Calculated properties

Q: What does LAK on r2SCAN geometries give for a Zn atom (bonded to 4 O; 3.85 Å from the defect) at an O vacancy holding one H (charge -1; as H on metal; the missing O was bonded to 2 In and 2 Zn; nearest metals In at 2.0 Å, Zn at 2.0 Å, In at 2.5 Å, Zn at 2.8 Å and Ga at 3.6 Å) in non-crystalline InGaZnO4 (remark: such values missed their lab check; a learned potential made the glass; it may ionize in a larger cell; metals trap two of the electrons, and in HSE06 such forms are almost never as stable as charge +1)?
A: The ⁶⁷Zn NQCC (C_Q) is 30.6 MHz.

Task: estimate the optB88-vdW//rev-vdW-DF2 result for SiI2 adsorbed on Si-terminated tetragonal WSi2(112) (remark: the same calculation in rev-vdW-DF2 missed its lab check; a pose with a barely broken bond is lower; some starts fell apart, so it may be short-lived).
Answer: binding energy to the surface (negative if bound) -2.43 eV and ΔEf (vs. HI(g), SiH4(g), H2(g)) -2.56 eV